DFT results

famatinite (Cu3SbS4), In_{Sb} defect, 1 in 4; HSE; substitutional energy -0.07 eV
Ca3In12Sn (P4/mmm), Mg substituting for In (site 3 of 5), 1 in 24; HISS; DOS near E_F (about ±0.4 eV) 0.395 states/eV per atom
tetragonal Ti2Ir2CoCuAl2 (P-4m2), Vac_{Cu}× defect, 32-atom cell; GGA-PBEsol; DOS near E_F (about ±0.4 eV) 0.590 states/eV per atom; spin polarization near the Fermi level 19.70 %; total magnetization of the cell 4.335 μB; largest single-site spin moment (m_max) 0.999 μB
monoclinic Nb2O2F3 (C2/c); SOGGA (remark: doubtful: it includes the strain energy of another functional's geometry); ΔE_f -2.75 eV atom⁻¹